- PdGe4 in Ccce, orthorhombic: r²SCAN Pd–Ge nearest-neighbor distance 2.58 Å
- NpScBaO6 in P-31c, trigonal: r2SCAN shifted to the HSE06 gap refractive index extrapolated to infinite wavelength 2.00, optical permittivity ε_opt 3.99, RI at 589 nm 2.06, birefringence in the long-wavelength limit 0.125, optical birefringence at 589 nm 0.142, Abbe value 19
- Mn2FeMoO6 in P1: r2SCAN+U shifted to the HSE06 gap n (λ = 589 nm, E at 55° to b) 2.53, 589 nm refractive index for polarization 31° off the c-axis 2.61, RI at 589 nm (vibration direction 19° from a) 3.08
- C19H17NO3 in P-1: r2SCAN+rVV10 principal component of the electric field gradient at the nitrogen site -7.80 ×10²¹ V/m², nitrogen electric field gradient (EFG) asymmetry parameter 0.40, magnitude of C_Q(N) 3.86 MHz, highest N NQR frequency 3.27 MHz
- Ti2Ir5AlB2 in P4/mbm: r²SCAN ρλ figure of merit along the worst transport axis 170 ×10⁻¹⁶ Ω m²
- PrOBr in P4/nmm: r²SCAN bulk modulus 34 GPa
- LaScGa4 in P6/mmm: r²SCAN elastic shear modulus 40.7 GPa, Young modulus 104 GPa, negative ratio of transverse to axial strain 0.27, ρ_calc 6.31 g/cc, modulus of hydrostatic compression 73.0 GPa, universal anisotropy factor A_U 4.3
- C22H36N2O8S2 in P-1, triclinic: r2SCAN+rVV10 electron density-of-states effective mass 4.9 m_e, effective density of states in the conduction band at room temperature 2.7e+20 per cm³, energy offset of the second conduction band from the first 0.78 eV, hole effective mass 14 m_e, valence band DOS mass 7.7 m_e, effective DOS N_v (T = 300 K) 5.4e+20 per cm³
- MoAl6Sr4O16 in I-4m2, tetragonal: r²SCAN electron density-of-states effective mass 6.0 m_e, effective density of states in the conduction band at room temperature 3.7e+20 per cm³, energy offset of the second conduction band from the first 0.16 eV, hole effective mass 2.0 m_e, valence band DOS mass 1.9 m_e, effective DOS N_v (T = 300 K) 6.5e+19 per cm³
- TcNiZnO4 in P1, triclinic: r2SCAN+U ΔE to next VB (same spin) 0.12 eV
- Ga4ZnIr in I4/mcm, tetragonal: r²SCAN spectral reflectance R(λ) at 450 nm 44 %, spectral reflectance R(λ) at 550 nm 45 %, spectral reflectance R(λ) at 633 nm 54 %, spectral reflectance R(λ) at 650 nm 56 %
- K2AgAuO4 in Amm2: r²SCAN volume 18.9 A^3/atom